First-principles data

* Mg₂Hg₃S₅ (space group Imm2, No. 44): PBEsol0 theoretical minimum vertical band gap 2.311 eV